Q: What does a study of an altermagnet's splitting in HSE06 (with r²SCAN+U's k-mesh correction) give for Fe2VO5 (iron vanadium oxide) (C2/c) (remark: from a coarse k-mesh)?
A: The HSE06 mean altermagnetic band splitting is 0.243 eV.

Experimentally, MnV2O4 (spinel, Fd-3m) has a saturation moment per atom of 0.293 μB (4 K).
Q: What does r²SCAN+U give for tetragonal spinel MnV2O4 (I41/a)?
A: The net magnetization is 0.14 Bohr magnetons per atom.